| Compound | Space group | Case | Theory | Remark | Result |
|---|---|---|---|---|---|
| ZrRhAs | P31m | neutral interstitial H, vs. pure elements, 27 atoms/cell | r²SCAN+SOC | doubtful: it includes the strain energy of another functional's geometry | formation energy 0.6 eV |
| BaSr₂In | P4mm | - | DFT-PBEsol | - | volume 44 Å³ per atom |
| CuAgB₂C₈N₈ | F4̄3m | - | hybrid DFT (HSE06) | doubtful: the cell and its end members may not have kept one structure | energy of mixing from CuBC4N4 and AgBC4N4 in the P-43m structure 19.93 meV/atom |
| WC-type ZrTe | - | Zr-site Ag, 1 of 18 replaced | DFT (r2SCAN) | - | density of states within about 0.4 eV of the Fermi level 0.368 states/eV per atom |
| Ag₄Pt₅ | I4/mmm | - | DFT-PBEsol | - | elastic constant C33 250.6 GPa; elastic constant C44 78.66 GPa; Poisson's ratio (Hill average) 0.370; longitudinal speed of sound in a polycrystal 4.057 km/s; transverse speed of sound in a polycrystal 1.845 km/s; elastic Debye temperature 247.6 K |
| Ni₃Sb | Pm3̄n | Sb-site Pb, 1 of 8 replaced | r²SCAN+SOC | doubtful: it includes the strain energy of another functional's geometry | substitution energy 1.4 eV |
| Si₅C | P2/m | neutral Si vacancy (site 5 of 5), supercell of 48 atoms | hybrid DFT (HSE06) | - | density of states within about 0.4 eV of the Fermi level 0.069 states/eV per atom |
| YHBrI | R3m | two-dimensional (2D) nanosheet, 1L | r²SCAN+D3(BJ) | doubtful | electron affinity 2.7 eV |
| SnAs | I4mm | - | DFT-PBEsol | - | volume 24 Å³ per atom |
| RhGa₄Al | I4/mcm | - | PET-OMat-S (machine-learned potential) | - | shear modulus (Hill average) 45.98 GPa; Young's modulus (Hill average) 117.7 GPa; elastic constant C11 169.0 GPa; elastic constant C12 27.25 GPa; elastic constant C13 53.87 GPa; elastic constant C33 204.1 GPa |
| Mg₂VO₄ | Fd3̄m | vanadium-site Ti, 1 of 4 replaced | DFT (r2SCAN) | - | density of states within about 0.4 eV of the Fermi level 0.171 states/eV per atom; spin polarisation near the Fermi level 99.90 %; net spin moment of the cell 3 μB; largest spin moment on one atom 0.827 μB |
| TaMoS₄ | Pmma | two-dimensional (2D) nanosheet, 2-layer | HSE06+D3(BJ) | - | work function 6.2 eV |
| Hf3TaNb3C7 | Cm | neutral C vacancy (site 7 of 7), 42-atom cell, from the pure elements | DFT-PBEsol | - | formation energy -0.1 eV |
| Hf₂CSb | R3̄m | C-site P, 1 of 7 replaced | BEEF-vdW | - | density of states within about 0.4 eV of the Fermi level 0.529 states/eV per atom |
| CoPd₁₂In₃ | P4/mmm | neutral In vacancy (site 1 of 2), supercell of 32 atoms | PBEsol+DMFT | - | largest lasting moment of a d shell in the paramagnet 1.857 μB; largest instantaneous moment of a d shell 1.984 μB |
| SrMn2F6 | P-31m | - | HISS | - | magnetic moment 1.1 μB per atom |
| RbCu₂I₃ | Pnma | Rb-site Tl, 1 of 8 replaced | DFT-PBEsol | - | substitution energy 1.9 eV |
| Zr₂CuZn₆ | P3̄m1 | - | PET-OMAD-S (machine-learned potential) | - | lowest optical phonon at the zone centre (negative if imaginary) 89.23 cm⁻¹ |
| NbWMo2Se8 | Cm | - | r²SCAN+rVV10 | - | density of states within about 0.4 eV of the Fermi level 0.310 states/eV per atom |
| Pd₂AgSn₄ | R3̄m | - | DFT-PBEsol | - | bulk modulus 89 GPa |
| Y6AlSb2 | P-62m | (10-10) surface, 14.1 Å film | HSEsol | - | density of states within about 0.2 eV of the Fermi level 0.746 states/eV per atom |
| Cd₄ZnS₄Te | Cm | neutral Cd vacancy (site 2 of 4), vs. pure elements, 30 atoms/cell | DFT (LDA) | doubtful: it includes the strain energy of another functional's geometry | formation energy 1.8 eV |
| Mg₆In₂N | Fm3̄m | neutral In vacancy, vs. pure elements, 72 atoms/cell | DFT (r2SCAN) | - | formation energy 0.9 eV |
| Mg3TiCoRh3 | I212121 | - | MACE-MPA-0 (machine-learned potential) | - | volume 15 Å³ per atom |